Pt7Ge (Fm-3m, no. 225), neutral Pt monovacancy (next to 12 Pt), 32-atom simulation cell, Pt-rich chemical potentials by r2SCAN+rVV10 => formation energy 1.02 eV
dizirconium carbide (Zr2C) (P-3m1, no. 164), neutral Zr monovacancy, 27-atom simulation cell, C-rich chemical potentials by r²SCAN => formation energy 3.57 eV
ordered GeSe0.25Te0.75 (Cm, no. 8), neutral Se antisite on the Te site (site 1 of 2), 24-site supercell, all Δμ = 0 relative to the elemental phases by AM05 (remark: doubtful: it includes the strain energy of another functional's geometry) => formation energy -0.12 eV
In6YLa (P-6m2, no. 187), neutral Y antisite on the In site (site 2 of 2), 24-site supercell, all Δμ = 0 relative to the elemental phases by GGA-PBEsol => formation energy 0.11 eV
HfLa2SrO6 (R3, no. 146), neutral Sr monovacancy, 40-site supercell, all Δμ = 0 relative to the elemental phases by r²SCAN => formation energy 9.04 eV
SnGaZr4N2 (P-6m2, no. 187), neutral native Zr interstitial, 32-site supercell, all Δμ = 0 relative to the elemental phases by MACE-MPA-0 (machine-learned potential) => formation energy 1.06 eV
Pt3Cu (Cmmm), neutral Cu vacancy, 32-atom cell, Pt-rich by OFR2 (remark: doubtful: it includes the strain energy of another functional's geometry) => formation energy 0.66 eV
ordered Sn0.4Ge0.6 (Cm, no. 8), neutral Ge antisite on the Sn site (site 1 of 4), 30-atom simulation cell, Sn-rich chemical potentials by GGA-PBEsol => formation energy -0.01 eV
Y2SrTe4 (P2/m, no. 10), neutral Sr monovacancy, 28-site supercell, all Δμ = 0 relative to the elemental phases by HSE (remark: doubtful: it includes the strain energy of another functional's geometry) => formation energy 5.55 eV
Ti2Hf3Sb3 (P63/mcm, no. 193), neutral Hf antisite on the Ti site, 32-site supercell, all Δμ = 0 relative to the elemental phases by r2SCAN+SOC (remark: doubtful: it includes the strain energy of another functional's geometry) => formation energy 0.31 eV
Ru5Ta (C2/c, no. 15), neutral Ru antisite on the Ta site, 36-atom simulation cell, Ru-rich chemical potentials by r2SCAN+SOC (remark: doubtful: it includes the strain energy of another functional's geometry) => formation energy 0.38 eV
Ta2AlLaO8 (Cm, no. 8), neutral native Al interstitial, 24-site supercell, all Δμ = 0 relative to the elemental phases by optB86b-vdW (remark: doubtful: it includes the strain energy of another functional's geometry) => formation energy 0.96 eV
Al4In2P5As (P3m1, no. 156), neutral As antisite on the P site (site 4 of 5), 48-site supercell, all Δμ = 0 relative to the elemental phases by r²SCAN => formation energy 0.12 eV
Al5RuMo2 (P4/mmm, no. 123), neutral Ru monovacancy, 32-site supercell, all Δμ = 0 relative to the elemental phases by PET-MAD-S 1.6 (machine-learned potential) => formation energy 0.57 eV
ordered PtS0.8Se1.2 (P-3m1, no. 164), neutral native Pt interstitial, 60-site supercell, all Δμ = 0 relative to the elemental phases by rev-vdW-DF2 (remark: doubtful: it includes the strain energy of another functional's geometry) => formation energy 1.65 eV
Al4GaSe7 (Pmn21, no. 31), neutral Al antisite on the Se site (site 1 of 4), 24-site supercell, all Δμ = 0 relative to the elemental phases by PBEsol+D3(BJ) (remark: doubtful: it includes the strain energy of another functional's geometry) => formation energy 1.57 eV
Pd14NbSc (P4/mmm, no. 123), neutral Pd monovacancy (site 5 of 5), 32-site supercell, all Δμ = 0 relative to the elemental phases by GGA-PBEsol => formation energy 1.76 eV
Ge8SSe6Te (P1, no. 1), neutral Se monovacancy (site 1 of 6), 32-site supercell, all Δμ = 0 relative to the elemental phases by GGA-PBEsol (remark: doubtful) => formation energy 2.08 eV
ThSrK2Se4 (P2/m, no. 10), neutral O interstitial, 32-site supercell, all Δμ = 0 relative to the elemental phases by SevenNet-0 (machine-learned potential) => formation energy -1.33 eV
Zn5HgSe6 (P1, no. 1), neutral Se monovacancy (site 3 of 6), 24-site supercell, all Δμ = 0 relative to the elemental phases by HSE (remark: doubtful: it includes the strain energy of another functional's geometry) => formation energy 1.77 eV
LaAuGa2 (R-3m), neutral Ga-on-Au antisite, 32-atom cell, from the pure elements by HSE (remark: doubtful: it includes the strain energy of another functional's geometry) => formation energy 0.39 eV
ordered In0.25Al0.75N (Pm, no. 6), neutral N monovacancy (site 3 of 8), 32-site supercell, all Δμ = 0 relative to the elemental phases by GGA-PBEsol => formation energy 3.58 eV
Cu4La3P4O2 (I4/mmm, no. 139), neutral P antisite on the Cu site, 26-site supercell, all Δμ = 0 relative to the elemental phases by N12 (remark: doubtful: it includes the strain energy of another functional's geometry) => formation energy 1.55 eV
AlY6Te2 (P-62m, no. 189), neutral native Y interstitial, 27-site supercell, all Δμ = 0 relative to the elemental phases by vdW-DF3-opt1 (remark: doubtful: it includes the strain energy of another functional's geometry) => formation energy 1.68 eV
SnV2O6 (P-31m, no. 162), neutral Li interstitial, 27-site supercell, all Δμ = 0 relative to the elemental phases by r²SCAN => formation energy -1.60 eV
ordered Ta0.125Nb0.875 (I4/mmm, no. 139), neutral Nb antisite on the Ta site, 32-atom simulation cell, Ta-rich chemical potentials by GGA-PBEsol => formation energy -0.01 eV
strontium orthostannate (Sr2SnO4) (Pbam, no. 55), neutral native Sr interstitial, 28-site supercell, all Δμ = 0 relative to the elemental phases by r2SCAN+rVV10 (remark: doubtful: it includes the strain energy of another functional's geometry) => formation energy 3.19 eV
NbNiCuAl (F-43m), neutral Ni vacancy, 32-atom cell, from the pure elements by GGA-PBEsol => formation energy 1.65 eV
Sc4AsSb2Bi (P2/m, no. 10), neutral Bi antisite on the As site, 32-site supercell, all Δμ = 0 relative to the elemental phases by PET-OMAD-S (machine-learned potential) => formation energy 1.18 eV
PtSnHfS6 (P3m1, no. 156), neutral Pt antisite on the Sn site, 36-site supercell, all Δμ = 0 relative to the elemental phases by PET-MAD-S 1.6+D3(BJ) (machine-learned potential) => formation energy 0.19 eV
Al3GaP3As (Cm, no. 8), neutral Al monovacancy (next to 1 As and 3 P), 32-site supercell, all Δμ = 0 relative to the elemental phases by HSE (remark: doubtful: it includes the strain energy of another functional's geometry) => formation energy 6.16 eV
AlPd12Mg3 (P4/mmm, no. 123), neutral Pd monovacancy (site 4 of 5), 32-site supercell, all Δμ = 0 relative to the elemental phases by GGA-PBEsol => formation energy 1.33 eV